{"formula": "monoclinic Ca3MgGe6", "sg": "No. 6", "xc": "PBEsol", "heat of formation [eV per atom]": -0.25}
{"formula": "rhombohedral V2Ru3Ir3", "sg": "No. 166", "xc": "r²SCAN", "V/N [Å³/atom]": 13.6}
{"formula": "tetragonal MnTiMoCo", "sg": "No. 99", "xc": "PBEsol", "remark": "without LO-TO splitting", "ω_max(Γ) [cm⁻¹]": 291}
{"formula": "tetragonal V2CoIrSi2", "sg": "No. 115", "xc": "HLE17", "direction-averaged hole mass m_h (harmonic mean) [m0]": 0.487}
{"formula": "orthorhombic Sc3AlIn2F14", "sg": "No. 44", "xc": "HSE06", "calculated band-gap energy [eV]": 4.62}
{"formula": "triclinic C14H4S12", "sg": "No. 2", "case": "+3% uniaxial strain parallel to [010]", "xc": "rVV10", "E_strain [meV/atom]": 0.932, "σ (uniaxial, tension positive) [GPa]": 0.577}
{"formula": "tetragonal Y2InGa2N5", "sg": "No. 107", "xc": "r²SCAN", "remark": "doubtful", "direction-averaged hole mass m_h (harmonic mean) [m0]": 0.886}
{"formula": "monoclinic Mg3SnGe5P6", "sg": "No. 8", "xc": "N12-SX", "calculated band-gap energy [eV]": 0.00}
{"formula": "Zr3Hf2S7Se3", "sg": "P3m1", "xc": "PET-OMAD-S+D3(BJ) (machine-learned potential)", "heat of formation [eV per atom]": -1.59}
{"formula": "tetragonal CaAuGa6", "sg": "No. 123", "xc": "rVV10", "D(E) averaged from about 0.2 eV below to about 0.2 eV above E_F [states/eV per atom]": 0.330}
{"formula": "tetragonal MgCoGa", "sg": "No. 129", "xc": "PBEsol", "heat of formation [eV per atom]": -0.20}
{"formula": "Ca5PdAg4", "sg": "P4/mmm", "xc": "r²SCAN", "D(E) averaged from about 0.2 eV below to about 0.2 eV above E_F [states/eV per atom]": 0.573}
{"formula": "UO3", "sg": "P212121", "case": "+5.4% shear strain between [100] and [010]", "xc": "PBEsol", "remark": "doubtful: two programs disagree under PBEsol", "tangential stress [GPa]": 5.667}
{"formula": "Pb2CuInO3S", "sg": "P4/nmm", "xc": "PBEsol", "median photon energy hν for optical transitions [eV]": 3.612}
{"formula": "tetragonal Cd2SnSiAs4", "sg": "No. 121", "xc": "r²SCAN", "a [Å]": 5.833, "cell parameter along the c axis [Å]": 12.29, "density ρ [g/cc]": 5.333, "average nearest-neighbour interatomic distance [Å]": 2.479}
{"formula": "Sn2Te2Se", "sg": "Cmc21", "xc": "PBEsol", "heat of formation [eV per atom]": -0.26}
{"formula": "trigonal Li3AgLu4Se8", "sg": "No. 164", "xc": "r²SCAN", "direction-averaged hole mass m_h (harmonic mean) [m0]": 0.380, "median photon energy hν for optical transitions [eV]": 5.637}
{"formula": "tetragonal Nb5Ir4Pd", "sg": "No. 123", "xc": "MS0", "calculated band-gap energy [eV]": 0.00}
{"formula": "cubic Cs2NaGaBr6", "sg": "No. 225", "case": "at the lattice parameters of Cs2NaInBr6", "xc": "r²SCAN", "VRH Poisson's ratio": 0.235, "longitudinal wave speed c_L in a polycrystal [km/s]": 2.532, "transverse elastic wave velocity in the polycrystal [km/s]": 1.490, "elastic-constant Debye temperature T_D [K]": 150.5}
{"formula": "rhombohedral CrMoSi3C5", "sg": "No. 160", "xc": "SevenNet-l3i5 (machine-learned potential)", "K_0 [GPa]": 241}
{"formula": "Cs2BaF4", "sg": "I4/mmm", "xc": "mBEEF", "CBM effective mass [m0]": 0.55}
{"formula": "cubic Ti3Ru", "sg": "No. 225", "xc": "LDA", "remark": "doubtful", "heat of formation [eV per atom]": -0.30}
{"formula": "rhombohedral Cs2Rb2KCuSb2", "sg": "No. 166", "case": "+1% equibiaxial strain in (10-10)", "xc": "GW (G0W0 from r²SCAN)", "calculated band-gap energy [eV]": 1.55}
{"formula": "orthorhombic SrCa3S4", "sg": "No. 65", "xc": "BEEF-vdW", "heat of formation [eV per atom]": -2.27}